DFT results

BeCd₄SSe₄ (space group Imm2, No. 44) by PBEsol (remark: doubtful) → low-frequency dielectric constant 11.4
Li₂CdGeSe₂Te₂ (space group Fmm2, No. 42) by MACE-MPA-0 (machine-learned potential) → cell volume per atom 28.7 Å³ per atom
Rh2ZnAl (space group Fm-3m) by LDA → cell volume per atom 12.8 Å³ per atom
YCoIn₂ (space group Cmcm, No. 63) by r2SCAN → average DOS within approximately ±0.2 eV of the Fermi level 0.767 states/eV per atom
TaMoPt₂ (space group Pmmm, No. 47) by PBEsol → cell volume per atom 15.4 Å³ per atom
SrLuZn₂Si₂ (space group P-3m1, No. 164) by PBEsol → second-order elastic constant C33 83.23 GPa, second-order elastic constant C44 44.05 GPa, orientationally averaged unscreened plasma frequency 3.503 eV, Drude plasma frequency for light polarized in the basal plane 4.130 eV, ωp ∥ c 1.641 eV, ⟨ρλ⟩ (orientational average) 19.37 10⁻¹⁶ Ω m²
InBiCl6 (space group P312) by rVV10 → cell volume per atom 29.2 Å³ per atom
Na₂MgSnSe₄ (space group I-4, No. 82) by r2SCAN → low-frequency dielectric constant 7.5
dimagnesium carbide (space group Fm-3m, No. 225) by HSE06 → theoretical electronic band gap 1.40 eV
Ca₂HFCl₂ (space group P-4m2, No. 115) by r2SCAN → lowest q = 0 optical phonon frequency ν_opt (minus sign if imaginary) 143.5 cm^-1, direction-averaged optical dielectric constant 3.200, direction-averaged n(0) 1.789, extraordinary minus ordinary refractive index -0.001
BaCuSi₂ (space group R-3m, No. 166) by PBEsol → enthalpy of formation -0.33 eV per atom
CsNaSeF6 (space group P312), -2% biaxial strain in the (0001) plane by HSE06+BSE → lowest direct exciton binding energy 2.481 eV, lowest optically allowed excitonic transition energy 3.445 eV, refractive index at 589 nm including excitonic effects 1.635
InGa₂Al₂N₅ (space group R3m, No. 160) by HSE06 → theoretical electronic band gap 2.09 eV
MgIn₂SnAs₄ (space group I-42m, No. 121), (001) plane strained biaxially by +1.5% by PBEsol → cell volume per atom 28.2 Å³ per atom
Ca₂MgAl₃ (space group R-3m, No. 166) by PET-MAD-S 1.6 (machine-learned potential) → lowest q = 0 optical phonon frequency ν_opt (minus sign if imaginary) 150.1 cm^-1
calcium nickel nitride (space group P4₂/mmc, No. 131) by HSE12s → theoretical electronic band gap 0.00 eV
BaAlGaSiSe₆ (space group P1, No. 1) by GW (G0W0 from PBEsol) → theoretical electronic band gap 3.37 eV
Au₂InSi₃ (space group P-4m2, No. 115) by LDA → enthalpy of formation 0.14 eV per atom
RhNi₂Zn₃ (space group P4/mmm, No. 123) by PBEsol → cell volume per atom 12.0 Å³ per atom
YIn₄GaN₆ (space group C2/m, No. 12), in the ScIn₄GaN₆ lattice by r2SCAN → theoretical lowest direct bandgap 0.804 eV
Ti2Au (space group I4/mmm) by LDA → enthalpy of formation -0.39 eV per atom
TlInS (space group P3m1, No. 156) by MS2 (remark: doubtful: it includes the strain energy of another functional's geometry) → mixing energy relative to In₂S and Tl₂S in the P-3m1 structure -14.02 meV/atom
K2NaLiTeSe (space group I212121) by r2SCAN → direction-averaged optical dielectric constant 3.794, direction-averaged n(0) 1.948
NaRhTe₂ (space group R-3m, No. 166) by r2SCAN → enthalpy of formation -0.67 eV per atom